First-principles data

With RPBE//r²SCAN+rVV10, we obtain for the reaction Al(CH3)3(g) → Al(CH3)2* + CH3* (dissociative adsorption) at two atoms of one trimer (bare As and bare As) on bare InAs(111)B surface in its (2×2) phase (cell cross-section 1.92 nm² parallel to the surface) (remark: r2SCAN+rVV10 missed its lab check on barriers; other bonds change too) a ΔE‡_rev of 0.00 eV. With rev-vdW-DF2//r²SCAN+rVV10, we obtain for the reaction BH3 → BH2* + H* (dissociative adsorption) on adsorbate-free Rh(111) (cell cross-section 0.99 nm² parallel to the surface) (remark: r2SCAN+rVV10 missed its lab check on barriers; a higher saddle may lie on the way; a lower path may exist; its electronic state is in doubt; other bonds change too; r2SCAN+rVV10's magnetism here may be an artefact; the saddle covers only a later part of the step; the saddle covers only part of the step) a ΔE‡_rev of 0.20 eV. Calculations on the reaction O-SiMe2(NMe2)* + H → O-SiMe(NMe2)* + CH4 (ligand's removal by a hydrogen atom; following O-H* + SiMe2(NMe2)2 → O-SiMe2(NMe2)* + HNMe2; the grafted Si is bonded to one O of the surface) on α-cristobalite SiO2(101) with 4.9 single silanols per nm² (1.63 nm² cell) with RPBE//r²SCAN+rVV10 (remark: not checked against measurements) yield a reverse barrier (largest rise from a minimum to a saddle) of 1.89 eV. With RPBE//r²SCAN+rVV10, we obtain for the reaction OH* + CF3COOH → O2CCF3* + H2O (surface group's replacement) on hydroxylated MgO(111), with 13.1 bridging OH per nm² (0.91 nm² cell) (remark: not checked against measurements; a barrierless path may exist; a higher saddle may lie on the way; a lower path may exist; the saddle covers only a later part of the step; the saddle covers only part of the step; the saddle may be that of another motion) a reverse barrier (largest rise from a minimum to a saddle) of 0.52 eV. With RPBE//r²SCAN+rVV10, we obtain for the etch step (*N)2(*NH)Si(NH2) + HF(g) + HF(g) → (*N)2SiF(NH2)···*NH2 + HF(g) (HF adding across the Si-N back bond (to *NH), with a second HF as the proton's relay) on non-crystalline Si₃N₄ with surface concentrations [NH₂] = 4.3 nm⁻² and [NH] = 4.3 nm⁻² (the Si atom with initial neighbours N 1.71 Å, N 1.71 Å, N 1.81 Å, N 1.85 Å, 1.16 nm² slab cell) (remark: r2SCAN+rVV10 missed its lab check on barriers; a higher saddle may lie on the way; its edge-sharing tetrahedra may be unusually reactive; one patch of a glass that a learned potential made; one site of one small amorphous model; other bonds change too; the saddle covers only a later part of the step; the saddle covers only part of the step; the surface is metastable, as it has a lower form) a reverse barrier from the adsorbed products of 2.72 eV. Calculations on the reaction SiH3* → SiH2* + H* (further dissociation; following SiH4 → SiH3* + H*; the grafted Si is bonded to one Al of the surface) on adsorbate-free Al(111) (cell cross-section 1.10 nm² parallel to the surface) with RPBE//r²SCAN+rVV10 (remark: not checked against measurements; other bonds change too) yield a ΔE‡_rev of 0.37 eV. With rev-vdW-DF2//r²SCAN+rVV10, we obtain for the reaction O-H* + WF6 → O-WF5* + HF (first ligand exchange) on monoclinic ZrO₂(1̄11) bearing 2.3 terminal OH, 2.3 bridging OH and 2.3 H₂O per nm² (hydroxylated) (calculated in a cell of 1.33 square nanometers) (remark: r2SCAN+rVV10 missed its lab check on barriers; a higher saddle may lie on the way; the saddle covers only a later part of the step; the saddle covers only part of the step) a reverse barrier from the adsorbed products of 0.72 eV. With HSE, we obtain for unsaturated Si bond on an Si atom bonded to one Ge, one O and one Si near the interface of HfO₂/SiO₂ on Si₀.₇₅Ge₀.₂₅(001) with the in-plane lattice constant of Si (0.6 Å into the Si0.75Ge0.25 from interface 1, the upper (001) face of Si0.75Ge0.25 against SiO2, total charge 0, reaction: Si-H + H2S → Si-SH + H2) (remark: one path at one site in one model; an end point may not be fully relaxed; the products have a lower arrangement; not checked against measurements) an energy of the transition state relative to the final state of 2.34 eV. Calculations on the reaction H2S(g) → SH* + H* (dissociative adsorption) at two atoms of one trimer (bare As and bare As) on bare GaAs(111)B surface in its (2×2) phase (cell cross-section 1.66 nm² parallel to the surface) with ωB97M-V//r²SCAN+rVV10 (remark: r2SCAN+rVV10 missed its lab check on barriers; other bonds change too) yield a ΔE‡_rev of 0.49 eV. Calculations on the ligand transfer O* + TiF4 → O-TiF3* + F*, which hands F to a top Zn atom (originally bonded to 3 O) on bare wurtzite ZnO(10-10) (1.34 nm² cell) with r²SCAN+rVV10 (remark: not checked against measurements; a higher saddle may lie on the way; includes a rearrangement of the surface; the ligand ends on another atom; the saddle may be that of another motion) yield an activation barrier in the reverse direction of 0.85 eV. Calculations on the etch step *TiF + *O + HF(g) + HF(g) → *TiF-F + *O-H + HF(g) (HF splitting its H-F bond over TiF and O, with a second HF as the proton's relay) on anatase TiO₂(001) after fluorination to 4.7 terminal F per nm² (simulation cell with a 1.28 nm² cross-section parallel to the surface) with rev-vdW-DF2//r²SCAN+rVV10 (remark: not checked against measurements; a higher saddle may lie on the way; the saddle covers only a later part of the step; the saddle covers only part of the step) yield an ETS − E_intermediate for the reverse step of 0.70 eV. With r²SCAN+rVV10, we obtain for the etch step *OH + *OH → *O + H2O(g) (H2O forming from OH and a neighbouring OH; once the site has reacted with 2 HF) on clean La₂O₃(0001) (hexagonal polymorph) (computational cell spanning 1.20 nm² in the surface plane) (remark: not checked against measurements; a higher saddle may lie on the way; other bonds change too; the initial surface may have a lower form; the saddle covers only a later part of the step; the saddle covers only part of the step) a reverse barrier from the adsorbed products of 0.27 eV. Calculations on an O vacancy near the interface of amorphous ZrO2 on amorphous Al2O3 (0.6 Å into the amorphous ZrO2 from interface 1, total charge +2, reaction: H in the O vacancy + H on a nearby anion → the vacancy + H2) with HISS (remark: one path at one site in one model; the vacancy has moved by the end; the products have a lower arrangement; not checked against measurements) yield an energy of the transition state relative to the final state of 1.19 eV. Calculations on the reaction Ga (second layer) + Si (top layer) → Ga (top layer) + Si (second layer) (direct exchange between the top two layers; the two bonded atoms swap places directly, with no adatom or vacancy to help) on clean Si(001)-2x1 with its in-plane lattice constant changed by +1.5% (cell cross-section 2.44 nm² parallel to the surface) with RPBE//r²SCAN+rVV10 (remark: not checked against measurements; a bare dimer is flat rather than buckled in some state; on this stretched face a flat dimer may be lower) yield a reverse barrier (largest rise from a minimum to a saddle) of 1.59 eV. With r²SCAN+rVV10, we obtain for the etch step (*Si)2(*SiH)Si(NH2) + HBr(g) → (*Si)2(*SiH)SiBr + NH3(g) (HBr replacing NH2) on (100)-oriented silicon (2×1 surface, 1 NH₂ + 1 H on each dimer, all NH₂ on one side of the dimer row) (computational cell spanning 1.18 nm² in the surface plane) (remark: this method missed its lab check on barriers; a higher saddle may lie on the way; a lower path may exist; the saddle covers only a later part of the step; the saddle covers only part of the step) a reverse barrier from the adsorbed products of 0.48 eV. With r²SCAN, we obtain for near-interfacial V_O in model 2 of an amorphous HfO₂/SiO₂ bilayer, both layers amorphous (1.0 Å into the amorphous HfO2 from interface 1, total charge +2, reaction: H in the O vacancy + H on a nearby anion → the vacancy + H2) (remark: one path at one site in one model; not checked against measurements) an energy of the transition state relative to the final state of 0.12 eV. With HSE06-D3(BJ)//r²SCAN+rVV10, we obtain for the reaction O-H* + SiPh(OMe)3 → O-SiPh(OMe)2* + MeOH (first ligand exchange) on hydroxylated monoclinic HfO2(-111), with 2.3 terminal OH and 2.3 bridging OH per nm² (1.31 nm² cell) (remark: r2SCAN+rVV10 missed its lab check on barriers; a higher saddle may lie on the way; the saddle covers only a later part of the step; the saddle covers only part of the step) a reverse barrier from the adsorbed products of 1.62 eV. With HSE06-D3(BJ)//r²SCAN+rVV10, we obtain for the etch step (*Si)Si(OH)3 + H2O(g) → *SiH + Si(OH)4(g) (H2O breaking the last Si-Si back bond; once the site has reacted with 2 H2O) on (2×1)-reconstructed Si₀.₅Ge₀.₅(100) surface with each dimer atom terminated by one hydrogen atom (cleaving the 2.35 Å bond of the Si initially bound to O (1.63, 1.64, 1.64 Å) and a second Si (2.35 Å), 1.22 nm² slab cell) (remark: r2SCAN+rVV10 missed its lab check on barriers; may include the relief of strain in an etched pit; one random arrangement of the alloy) a reverse barrier from the adsorbed products of 2.27 eV. Calculations on the etch step (*Ge)2(*GeBr)GeBr + F(g) → (*Ge)2GeBrF + *GeBr• (F• breaking the Ge-Ge dimer bond) on Ge(100)-(2×1) passivated with one Br per dimer atom (two per dimer) (simulation cell with a 1.28 nm² cross-section parallel to the surface) with r²SCAN+rVV10 (remark: this method missed its lab check on barriers; a barrierless path may exist; any barrier to the etchant's arrival is left out; its electronic state is in doubt; semilocal DFT tends to lower or remove radicals' barriers; the saddle covers only a later part of the step; the saddle covers only part of the step) yield an activation barrier in the reverse direction of 0.14 eV. With RPBE, we obtain for a Si dangling bond (backed by two Si and one Ge, a centre of the Pb family) near the interface of SiO₂/Si₀.₅Ge₀.₅(001) interface with the Si₀.₅Ge₀.₅ strained to Si (0.9 Å into the Si0.5Ge0.5 from interface 1, total charge 0, reaction: Si• + H2O → Si-OH + H) (remark: one path at one site in one model; the bonds that change differ from those named; the released atom ends up bonded, not free; may include a change elsewhere in the stack; not checked against measurements) an energy of the transition state relative to the final state of 1.04 eV. With HSE06-D3(BJ)//r²SCAN+rVV10, we obtain for the etch step *Ga + *NH + HF(g) + NH3(g) → *Ga-F + *NH-H + NH3(g) (HF splitting its H-F bond over Ga and NH, with NH3 as the proton's relay) on GaN(10-10), with one NH2 on each top Ga and one H on each top N (0.99 nm² cell) (remark: not checked against measurements; a barrierless path may exist; a higher saddle may lie on the way; other bonds change too; the saddle covers only a later part of the step; the saddle covers only part of the step) a back-reaction barrier from an intermediate of 0.73 eV. Calculations on a carbon dangling bond back-bonded to three silicon atoms near the interface of SiO₂ on the polar basal faces of 4H-SiC (model #3) (0.7 Å into the 4H-SiC from interface 2, the C face, (000-1), of 4H-SiC against SiO2, total charge 0, reaction: C• + H2 → C-H + H) with RPBE (remark: one path at one site in one model; the same calculation in HSE06 missed its lab check) yield an energy of the transition state relative to the final state of 0.07 eV and a reaction energy ΔEr (EFS − EIS) of 0.22 eV. With RPBE//r²SCAN+rVV10, we obtain for the etch step *AlF + *O + HF(g) + HF(g) → *AlF-F + *O-H + HF(g), where F is shared with Al (HF splitting its H-F bond over AlF and O, with a second HF as the proton's relay) on fluorinated α-Al2O3(1-102), with 8.2 terminal F and 8.2 bridging F per nm² (at a site with one Al that starts bonded to O at 1.83, O at 1.85, O at 1.88, O at 1.94, O at 2.00 and F at 1.93 Å, 1.22 nm² cell) (remark: not checked against measurements; a barrierless path may exist; a higher saddle may lie on the way; other bonds change too; the barrier may be largely the molecule's release from another site; the product isn't quite the equation's; the saddle covers only a later part of the step; the saddle covers only part of the step; the surface is metastable, as it has a lower form) a reverse barrier from the adsorbed products of 2.16 eV. Calculations on near-interface trivalent germanium (two Ge back bonds, one O back bond), HfO₂ on Ge(001) (0.4 Å into the Ge from interface 2, the lower (001) face of Ge against HfO2, total charge 0, reaction: among the atoms of Ge-H + HF, a step that breaks Ge-H, O-Hf, Hf-O, O-H and Hf-F and forms Ge-F, Hf-O and H-H) with RPBE (remark: one path at one site in one model; a more direct path may be much lower; an end point may not be fully relaxed; may include a change elsewhere in the stack; the climb out of an intermediate well exceeds this barrier; more than one step, with one saddle converged; not checked against measurements) yield an energy of the transition state relative to the final state of 0.20 eV. With r²SCAN+rVV10, we obtain for near-interface V_O, amorphous SiO₂ on 1L MoS₂ (4.5 Å into the amorphous SiO2 from interface 1, total charge 0, reaction: Si-Si + a free H atom → Si• + H-Si, or a bridge of H) (remark: one path at one site in one model; may include a change elsewhere in the stack; a doubtful saddle; no saddle lies above both ends; not checked against measurements) an energy of the transition state relative to the final state of 0.79 eV. With HISS, we obtain for a non-defective O atom near the HfO₂/Si(001) interface (0.1 Å into the amorphous HfO2 from interface 2, the lower (001) face of Si against HfO2, total charge +1, reaction: H in a bond of the channel → H on the interface's O) (remark: one path at one site in one model; an end point may not be fully relaxed; more than one step, with one saddle converged; the path dips below its end; not checked against measurements) an energy of the transition state relative to the final state of 1.14 eV. Calculations on a near-interface Zn-O bond in amorphous Al₂O₃/ZnO(112̄0) (0.1 Å into the ZnO from interface 1, total charge 0, reaction: Zn-O + H2 → Zn-H + H-O) with HISS (remark: one path at one site in one model; not checked against measurements) yield an energy of the transition state relative to the final state of 0.39 eV. Calculations on a Si dangling bond (backed by two Si and one Ge, a centre of the Pb family) near the interface of SiO₂/Si₀.₇₅Ge₀.₂₅(001) interface with the Si₀.₇₅Ge₀.₂₅ strained to Si (0.9 Å into the Si0.75Ge0.25 from interface 1, total charge -1, reaction: Si-H → bare Si + H in a nearby bond) with r²SCAN (remark: one path at one site in one model; the bonds that change differ from those named; the products have a lower arrangement; the same calculation in HSE06 missed its lab check) yield an energy of the transition state relative to the final state of 0.05 eV. Calculations on a Si dangling bond back-bonded to three Si atoms near the HfSiO₄/Si(001) interface (0.5 Å into the Si from interface 2, the lower (001) face of Si against HfSiO4, total charge 0, reaction: Si-Cl + H2O → Si-OH + HCl) with r²SCAN (remark: one path at one site in one model; the climb out of an intermediate well exceeds this barrier; more than one step, with one saddle converged; not checked against measurements) yield an energy of the transition state relative to the final state of 0.09 eV. With LC-ωPBE, we obtain for a Si dangling bond (backed by three Si, a centre of the Pb family) near the interface of (110) silicon with a SiO₂ overlayer (0.9 Å into the Si from interface 1, total charge 0, reaction: Si• + H2S → Si-SH + H) (remark: one path at one site in one model; the bonds that change differ from those named; the released atom ends up bonded, not free; the products have a lower arrangement; not checked against measurements) an energy of the transition state relative to the final state of 0.89 eV. With RPBE//r²SCAN+rVV10, we obtain for the reaction AlMe3 → AlMe2* + Me* (dissociative adsorption) on Ru(0001) with a 0.25 ML p(2×2) O overlayer in hcp hollow sites (cell cross-section 1.01 nm² parallel to the surface) (remark: r2SCAN+rVV10 missed its lab check on barriers; a barrierless path may exist; a higher saddle may lie on the way; the saddle covers only a later part of the step; the saddle covers only part of the step) a ΔE‡_rev of 0.50 eV. With HISS, we obtain for an O vacancy in the interfacial region of orthorhombic Hf₀.₅Zr₀.₅O₂(100) on amorphous Al₂O₃ (0.8 Å into the orthorhombic Hf0.5Zr0.5O2 from interface 1, total charge +1, reaction: H in the O vacancy → the vacancy + H on a nearby anion) (remark: one path at one site in one model; a higher saddle may be missing; the products have a lower arrangement; not checked against measurements) an energy of the transition state relative to the final state of 0.57 eV.